Simulation summary

With RPBE, we obtain for a perfect crystal of C11b WSi2 (smallest cell, too small to slip, elongated along the normal to (112) at 0 K without lateral cell relaxation or shear, tensile stress counted positive) a normal traction at 0% strain of 0.1 GPa, a normal traction at 3% strain of 12.4 GPa, a normal traction at 6% strain of 21.4 GPa, a normal traction at 9% strain of 27.7 GPa, a normal traction at 12% strain of 31.3 GPa and a normal traction at 15% strain of 32.5 GPa.
With LAK on r2SCAN geometries, we obtain for an O atom (bonded to 1 In and 2 Ga; 3.48 Å from the defect) at an O vacancy holding one H (charge +1; as H on metal; the missing O was bonded to 3 Ga; nearest metals Ga at 1.8 Å, Ga at 1.8 Å, Ga at 3.3 Å, Ga at 3.4 Å and Ga at 3.4 Å) in amorphous In-Ga-Zn-O (In:Ga:Zn = 1:3:2) (remark: such values missed their lab check; a learned potential made the glass) a ¹⁷O quadrupolar coupling constant C_Q of 4.74 MHz.
Calculations on thermal ALD of NiSi on Ni/Si-terminated NiSi(010) (axes b < a < c) from NiCp(NO), then SiH4, then H2 (doses: 10 Pa for 2 s then 100 Pa for 10 s then 100 Pa for 10 s, with 5 s purges) with a mean-field microkinetic model on optB88-vdW//rev-vdW-DF2 (worse than guessing on published processes) (remark: this model missed its lab check; growth from the precursor alone may be false; the model has no sink for the precursor's carbon, so any that stays limits growth; saturation is unsure, as dense layers rebuild the surface; no growth of NiSi, with solid SiO2 favoured; that may be false, as this functional puts deposition too far uphill; not yet steady) yield a net growth per cycle of nickel at a deposition temperature of 300 °C of 0.0090 atoms/nm² and a net growth per cycle of silicon at a deposition temperature of 300 °C of 0.018 atoms/nm².
With r2SCAN on r2SCAN+rVV10 geometries, we obtain for a Cl atom (in Cl5Si2; bonded to Si; one of 4 alike) of the adsorbed product of the step O-H* + Si2Cl6 → O-Si(SiCl3)Cl2* + HCl (SiCl3 = trichlorosilyl) on bixbyite-phase In$_2$O$_3$(111) after hydroxylation, with 3.4 OH/nm² in bridging positions (adsorbed at an areal density of 0.56/nm²) (remark: the product may have lower forms) a Bader effective charge of chlorine in the ground state of -0.73 e, a Bader charge of Cl with the core hole (hole charge included) of 0.01 e, an adsorbate's uptake of Bader electrons in response to core ionisation (overstates the charge transfer) of 0.13 and a peak-to-peak variation of the initial-state chlorine 2p3/2 shift among like atoms of 0.68 eV.
With HSE06 on r2SCAN geometries, we obtain for an In atom (bonded to 6 O; 2.98 Å from the defect) at interstitial H (charge -1; as a hydroxyl; nearest metals Ga at 2.3 Å, In at 2.6 Å, In at 2.8 Å, In at 2.8 Å and Ga at 3.0 Å) in amorphous In-Ga-Zn-O (In:Ga:Zn = 3:1:2) (remark: such values missed their lab check, which had only other elements; a learned potential made the glass; it may ionize in a larger cell; metals trap two of the electrons, and in HSE06 such forms are almost never as stable as charge +1) a nuclear quadrupole interaction constant C_Q(¹¹⁵In) of 197 MHz.
Calculations on an In atom (bonded to 6 O; to 5 O without the defect; 3.14 Å from the defect) at an O vacancy (charge +2; the missing O was bonded to 4 In; nearest metals In at 2.2 Å, In at 2.6 Å, In at 2.7 Å, In at 3.1 Å and In at 3.6 Å) in amorphous In-Ga-Zn-O (In:Ga:Zn = 3:1:1) with r2SCAN (remark: not checked against measurements; a learned potential made the glass; without the cell's charged background, about 0.2 eV higher per unit of positive charge; with the core hole its sign may differ) yield an initial-state chemical shift of the In 1s binding energy from its mean in the defect-free film of 0.30 eV and a defect-induced initial-state shift in the In 1s binding energy of the same atom of -0.15 eV.
With harmonic transition-state theory on optB88-vdW//rev-vdW-DF2, we obtain for the reaction CH3OH* → CH3O* + H* on Ru(0001) precovered with 2.0 CH2CHCHCH2 per nm² (1.02 nm² cell) (remark: the same calculation in rev-vdW-DF2 missed its lab check on clean surfaces' barriers; any barrier to entering the layer is left out) a base-10 logarithm of the reaction probability per incident gas molecule at 300 °C, if not blocked by the layer of -1.9.
Calculations on the band of the symmetric Rh-Si stretch of Si bonded to three Rh (one mode per cell) at the reacting site after the step SiH3* → SiH2* + H* (earlier: SiH4 dissociates at its bond to H) on Rh(111) (clean) (supercell cross-section 1.0 nm²) with PBEsol (remark: such values missed their lab check in r2SCAN+rVV10; two H had left the Si atom beforehand, which the equation doesn't show; the product may have lower forms) yield a harmonic wavenumber of 387 1/cm.
With LDA, we obtain for layered hexagonal (held flat) AlN with Ca on 16.7% of the cation sites and Zr on 16.7% of the cation sites (clamped to the wurtzite phase's (0001) plane at -2% biaxial strain, one quasi-random Al32Ca8Zr8N48 cell) (remark: the same calculation in HSE06 missed its lab check) a calculated band-gap energy (counting any defect levels) of 1.1 eV.
Calculations on $\mathrm{Sb_{Al}}$ in NiAl in Pm-3m with r2SCAN yield a Sb Bader charge of -0.20 e, a μ(Sb) of 0 Bohr magnetons, a closest Sb-Ni contact of 2.54 Å and a closest Sb-Al contact of 2.93 Å.
With PBE0-D3(BJ)//ωB97X-D3(BJ), we obtain for the gas-phase silylation Rh(MeCp)(chd) + SiH4 → Rh(SiH3)(chd) + MeCpH (MeCpH: 1-methylcyclopentadiene, chd: 1,3-cyclohexadiene) (remark: not checked against measurements; the saddle lies below the separated products; part of the path wasn't followed, so the barrier may be higher; a far lower saddle may exist) an enthalpic barrier at 298 K from infinitely separated reactants along the singlet reaction path of 106.5 kJ mol⁻¹.
With ωB97M-V with measured sublimation enthalpies, we obtain for the reaction Ir(hfac)(CO)2(g) + 10 H2O(g) → Ir(s) + 7 CO2(g) + 15/2 H2(g) + 6 HF(g) (hfac: hexafluoroacetylacetonate) (remark: this method missed its lab check) a reaction enthalpy at 298 K of -0.46 eV.
Calculations on the reaction Si-O + CH3OH → Si-OCH3 + H-O of one molecule with one Si-O bond in methyl-terminated OSG (SiCOH) with Me/Si = 1.0 (Si$_{22}$C$_{22}$O$_{33}$H$_{66}$ cell) (with the unreacted molecule next to a single site chosen for low TS energy (bond length 1.64 Å, attacked Si bound to 3 O and 1 C, leaving O bound to 2 Si at 127° to the bond)) with r2SCAN+rVV10 (remark: the glass is a bond-switching model) yield an interatomic distance from the attacked Si center to the leaving-group O of 1.66 Å, an internuclear distance r between the attacked silicon and the oxygen of the attacking molecule of 3.68 Å, a separation between the incoming molecule's O and the transferred H of 0.97 Å and a leaving O–transferred H separation of 1.94 Å.
Calculations on the reaction Ti(N(CH3)2)2Cl2* → Ti(N(CH3)2)2Cl* + Cl* on Si-terminated C54-TiSi2(111) precovered with 7.3 CH3 per nm² (cell cross-section 1.36 nm^2) with optB88-vdW//rev-vdW-DF2 (remark: the same calculation in rev-vdW-DF2 missed its lab check on clean surfaces' barriers; the layer has a lower arrangement that the search missed; the surface itself rearranges; counts from the reactant's rearranged layer; the top may be too high, as its layer is in a higher form than the reactant's; may include a further rebuilding of the surface) yield an E$_{TS}$ − E(gas-phase reactant) of 0.75 eV.
Calculations on a single W adatom on the Cu(111) surface whose outermost layer is one-quarter Pt with transition-state theory on PBEsol with r2SCAN+rVV10's prefactor (remark: not checked against measurements; the adatom is metastable, as it's lower once it enters or rearranges the surface; the added element's arrangement is assumed; only a scale, as the barrier is under 3 kT) yield a surface-diffusion hop rate per path, lowest-barrier direction, 250 °C of 7.9e+10 s⁻¹ and a surface-diffusion hop rate per path, lowest-barrier direction, 400 °C of 1.5e+11 s⁻¹.
Calculations on an O atom (bonded to 1 In and 2 Ga; 3.88 Å from the defect) at interstitial H (charge -1; as a hydroxyl; nearest metals Ga at 2.3 Å, Ga at 2.4 Å, Ga at 2.6 Å, Ga at 2.7 Å and Ga at 2.8 Å) in amorphous In-Ga-Zn-O (In:Ga:Zn = 1:4:1) with LAK on r2SCAN geometries (remark: such values missed their lab check; a learned potential made the glass; metals trap two of the electrons, and in HSE06 such forms are almost never as stable as charge +1; includes a lasting rearrangement of the glass) yield a ¹⁷O quadrupolar coupling constant C_Q of 4.62 MHz.
Calculations on the $\mathrm{Si_{As}}$-$\mathrm{Ga_{As}}$ associate in GaAs (charge +1, spin 1, about Cs symmetry, nucleus: Ga with 3 As at 2.43 to 2.46 Å and 1 Ga at 2.58 Å, 2.58 Å from the atom with the most spin) with PBEsol on HSE06 geometries (remark: the ground state is unsure; a mean over unlike nuclei or directions; not a gapped ground state in this method; the isotropic part lacks core polarization) yield an A$_{iso}$(⁶⁹Ga) of 57.7 MHz and a b(⁶⁹Ga) (axial hf term, A∥ = a + 2b) of 16.6 MHz.
With HISS, we obtain for interstitial O in a non-crystalline In-Ga-Zn mixed oxide (In:Ga:Zn = 1:2:1 by moles of metal) (at a site where it rests at charge 0 as a peroxide ion, with O bonded to In at 2.11 Å, In at 2.21 Å, and O bonded to Zn at 2.03 Å, Zn at 2.21 Å, In at 2.25 Å) (remark: a learned potential made the glass; not checked against measurements, and a related check on crystals missed; a single hole may be bound too weakly; one site in one model) a (0/−) defect level below the bottom of the conduction band of 0.29 eV, a (−/2−) defect level below the bottom of the conduction band of 1.96 eV, a (0/−) defect level above the top of the valence band of 3.45 eV and a (−/2−) defect level above the top of the valence band of 1.78 eV.
Calculations on the HF$_2$⁻-induced splitting of the Si–N bond of the water-solvated silicon nitride cluster Si(NH$_2$)$_2$(OH)-NHSiH$_3$ (extra explicit waters: 2, etchant: 1 M, mechanism: associative) with DLPNO-CCSD(T)/CBS//B3LYP-D4 plus ωB97M-V/SMD solvation (remark: this method missed its lab check; the change with temperature is unreliable; probably overstates the barrier, as another protonated group would leave first; ωB97M-V's Si-N barriers are far below those from measured etch rates) yield a log₁₀(k$_{TST}$/s⁻¹) per bond (80 °C, [etchant] = 1 M) of 2.1.
With harmonic transition-state theory on optB88-vdW//rev-vdW-DF2, we obtain for the dissociation step *Al(CH$_3$)$_2$Cl$_2$ → *Al(CH$_3$)Cl$_2$ + *CH$_3$ on the (110) facet of RuAl terminated by both Al and Ru (remark: the same calculation in rev-vdW-DF2 missed its lab check on barriers; further bonds break past the saddle) a log10 of the reverse reaction rate per site in s⁻¹ at unit coverages and 300 °C of 7.6.
Calculations on an H atom (neighbours Ga at 1.62 Å (which has 2 O), Zn at 1.75 Å (4 O); nearest O at 2.21 and 2.47 Å) at an O vacancy with one H 2.6 Å away (charge -1; as H on metal; the missing O was bonded to 1 In, 1 Ga and 1 Zn; the metals nearest to the vacant site are In at 1.5 Å, Ga at 1.6 Å, Ga at 2.6 Å, Ga at 3.5 Å and Ga at 3.6 Å) in glassy InGaZnO$_4$ with r2SCAN (remark: such values missed their lab check, which had only other elements; a learned potential made the glass; the structure isn't a minimum in HSE06; metals trap two of the electrons, and in HSE06 such forms are almost never as stable as charge +1) yield a ²H quadrupole coupling C_Q (eQV_zz/h) of 0.077 MHz and a quadrupolar asymmetry parameter η$_Q$ of 0.33.
With r2SCAN with semicore states, we obtain for a Ga atom (bonded to 5 O at 1.91 to 1.99 Å) in amorphous Ga2O3 (defect-free, quenched sample 8) (remark: such values missed their lab check; a learned potential made the glass) a ⁷¹Ga NMR quadrupolar coupling parameter C_Q of 28.3 MHz.
Calculations on a surface W atom (bonded to 10 W, and to Cl and In of the adsorbate; 0.1 Å above the adsorbate-free surface's top heavy atom) beside reacted InCl3 (split into In (on W) and 3 × Cl (on W)) on bare W(110) (coverage 0.88 per nm²) with r2SCAN ΔSCF on r2SCAN+rVV10 geometries (remark: its lab check passed, but had no case like this; other products may be lower) yield a W 4f7/2 core-level binding energy relative to E$_F$ (calibrated against one experimental peak) of 31.32 eV, a W 4f7/2 BE shift from the substrate signal of -0.07 eV, a W 4f7/2 XPS shift due to initial-state effects, measured from the substrate's own peak of 0.10 eV and a final-state component of the W 4f7/2 CLS (referenced to the substrate line) of -0.17 eV.
With r2SCAN+rVV10 with HSE06 band edges, we obtain for $\mathrm{C_{Zn}}$ in ordered Mg$_{0.5}$Zn$_{0.5}$Se in P-4m2 (ordered compound, μ$_i$ set to the pure elements) (remark: not checked against measurements) a formation energy ΔE$_f$ with the Fermi level at the center of the bandgap of 6.75 eV and a stable charge state q at midgap E$_F$ of 0.00 e.
Calculations on the band of the Si-O stretch of OH bonded to Si (mixed with the bend of OH bonded to Si; motion of the slab's own bonds; one mode per cell) at the reacting site before the step Hf-O-H* + Ti(OMe)4 → Hf-O-Ti(OMe)3* + MeOH (earlier: HfCl4 binds at O-H and loses Cl as HCl, then H2O replaces the grafted group's Cl with OH, releasing HCl (three times)) on hydroxylated (101) face of α-cristobalite SiO$_2$ with 4.9 OH nm⁻² present as single silanols (supercell cross-section 1.6 nm²) with PBEsol (remark: not checked against measurements; rough, from few k-points) yield an infrared intensity per cell, sum of the two in-plane polarizations of 68 km/mol.
Calculations on $\mathrm{W_{C}}$ in diamond (C) (charge -1, spin 1/2, about D2d symmetry, nucleus: C with 4 C at 1.50 to 1.56 Å, 2.6 Å from the atom with the most spin, mean of 8 alike) with r2SCAN on HSE06 geometries yield a site spin magnetisation (Voronoi-cell integration) of 0.010 electrons.
With rev-vdW-DF2//r2SCAN+rVV10, we obtain for the reaction Cu(tfac)* → Cu vacancy + Cu(tfac)(g) (tfac = trifluoroacetylacetonate) at a top Cu atom (originally bonded to 3 Cl) on CuCl (110) (1.60 nm^2 surface supercell) (remark: not checked against measurements; the whole slab distorted, so it may not be the real surface) an E$_{des}$(etch product) of 1.96 eV.
With RPBE//r2SCAN+rVV10, we obtain for the reaction Zr(acnac)* + F* + Hacnac(g) → Zr(acnac)2* + HF(g) (acnac = 4-iminopent-2-en-2-olate) at a top Zr atom (originally bonded to 6 F; already out on the surface, 6.4 Å from its lattice site) on F-terminated m-ZrO$_2$(-111) (18.0 F nm⁻²) (rebuilt surface, 1.33 nm² simulation cell) (remark: not checked against measurements; includes a rearrangement of the surface; the surface has many rebuilt forms, and lower ones may exist; the surface is metastable, as it has a lower form) a reaction energy of ligand uptake of 0.36 eV.
Calculations on a Si dangling bond (backed by three Si, a model of the Pb1 centre) with added F near the interface of SiO$_2$ on Si(001), model 2 (at a depth of 1.1 Å in the Si from interface 2) with HSE06 (remark: one site in one model; shallow levels aren't counted; a lower structure may be missing) yield a stable charge q for E$_V$ ≤ E$_F$ ≤ E$_C$ of Si of 0.00 e.
Calculations on C on N's site next to S on N's site in BN in F-43m (charge 0, atom: S with 4 B at 1.78 to 1.79 Å, part of the defect) with HSE06 ΔSCF on r2SCAN geometries (remark: such values missed their lab check, which had only other elements) yield a S 2p BE shift referenced to the sulfur-on-nitrogen defect with charge +1 of -0.84 eV.
With PBEsol ΔSCF on HSE06 geometries, we obtain for an O atom (bonded to 3 Al at 1.71 to 1.95 Å; 2.1 Å from the defect's centre; 0.9 Å into the amorphous Al2O3 from the interface) at an O vacancy (charge +2; 1.9 Å into the amorphous Al2O3 from the interface) in a stack of a-Al$_2$O$_3$/β-Ga$_2$O$_3$(-201) (remark: atoms' shifts narrowly missed their lab check; one small model of the interface; the glass has partly ordered) a change in the same atom's O 1s binding energy on introducing the defect of 1.09 eV, an O 1s core-level shift in the initial-state approximation, with respect to the same atom in the absence of the defect of 1.25 eV and a final-state (screening) contribution to the O 1s binding energy shift relative to the same atom in the defect-free structure of -0.16 eV.
Calculations on Sc,V-codoped polar orthorhombic HfO$_2$ (Pca2₁) with 9.38% Sc and 9.38% V on the cation sites (zero external stress, one Hf$_{26}$Sc$_3$V$_3$O$_{64}$ SQS supercell, one domain, index 1 for the long axis and 3 for the polar axis, pointing along P relative to fluorite) with LDA (remark: not checked against measurements; uncertain, as one strain is very soft) yield a d$_{31}$ of -3.9 pm/V, a d$_{32}$ of -1.8 pm/V, a d$_{15}$ of -29.8 pm/V and a d$_{24}$ of 1.4 pm/V.